First-principles data

[r2SCAN] Cu2Ti4N (Fd-3m): Cu local moment = 0.07 μ_B, N local moment = -0.05 μ_B
[r2SCAN] Sn2In3RuY3 (P-62m): mean Bader atomic volume of yttrium = 17.4 Å³, mean Bader atomic volume of ruthenium = 24.6 Å³, mean Bader atomic volume of indium = 23.9 Å³, mean Bader atomic volume of tin = 35.0 Å³
[r2SCAN] Li2(OH)Cl (Pnma): E_above_hull = 2 meV atom⁻¹, energy of cohesion = 3.75 eV per atom, ρ = 1.50 g cm⁻³
[r2SCAN] CuPtTi2 (I4/mmm): DOS(EF) (with SOC) = 0.87 per eV per atom, cohesive energy including spin-orbit coupling = 5.12 eV per atom
[r2SCAN+rVV10] C7H17NaO10 (P2_1): electron effective mass m* = 9.00 m0
[r2SCAN] Ir2Sc7S2 (Imm2): position of the reflectivity dip = 440 nm, dip reflectance = 34 %
[r2SCAN shifted to the HSE06 gap] TlBe2BO3F2 (R32): long-wavelength limit of the optical refractive index n∞ = 1.65, optical permittivity ε_opt = 2.71, refractive index n (λ = 589 nm) = 1.67, long-wavelength Δn = 0.028, birefringence (λ = 589 nm) = 0.028, constringence = 47
[HSE06] RhCrCs2S4 (C2/c): maximum absolute site-projected moment within Cr spheres = 1.43 μ_B, maximum absolute site-projected moment within Rh spheres = 0.98 μ_B, maximum absolute site-projected moment within S spheres = 0.11 μ_B
[r2SCAN+rVV10] Ba2ZnSb (Amm2): DOS(EF) (with SOC) = 0.46 per eV per atom
[r2SCAN] ScRhGa4 (Cmcm): mean Bader atomic volume of scandium = 12.1 Å³, mean Bader atomic volume of rhodium = 19.8 Å³, mean Bader atomic volume of gallium = 17.1 Å³
[r2SCAN+U] Mn2SnO4 (manganese orthostannate) (Imma): shear modulus = 52.2 GPa, elastic modulus = 140 GPa, Poisson's coefficient ν = 0.34, ρ = 5.51 g cm⁻³, bulk modulus under hydrostatic loading = 143 GPa, universal elastic anisotropy index = 0.69
[r2SCAN] PdPt6Zn5 (Immm): volume per atom = 14.3 Å3/atom